Computed values

With HISS+SOC, we obtain for the (001) surface of TaNi (space group P4/nmm) (11.5 Å film) a mean density of states in a window of roughly ±0.2 eV centred on E_F of 0.480 states/eV per atom.
With HSEsol+SOC, we obtain for a (001)-oriented slab of Ca4LaSe5 (thickness ≈ 15 Å, indexed as {100} in the underlying cubic cell, Mg substituted for the outermost Ca) a mean density of states in a window of roughly ±0.2 eV centred on E_F of 0.156 states/eV per atom.